{"compound": "PbZr0.5Ti0.5O3(001) thin-film capacitor (polar tetragonal P4mm phase) with Ni-terminated NiAl(001) electrodes at zero bias (short circuit)", "system": "16 cation planes thick, ending in (Zr,Ti)O2 below and PbO above, ordered alloy, CsCl-type NiAl strained to fit the film, abrupt single-domain model, polarized away from the top interface, at the interface that the polarization points toward", "method": "r²SCAN+rVV10", "remark": "not checked against measurements", "surface density of contacts between the film's O and the electrode's Ni [per nm²]": 12.6, "closest O(film)···Ni(electrode) contact [Å]": 2.00, "interatomic distance averaged over O(film)···Ni(electrode) contacts [Å]": 2.00, "surface density of contacts between the film's Ti and the electrode's Ni [per nm²]": 12.6, "closest Ti(film)···Ni(electrode) contact [Å]": 2.62, "interatomic distance averaged over Ti(film)···Ni(electrode) contacts [Å]": 2.64}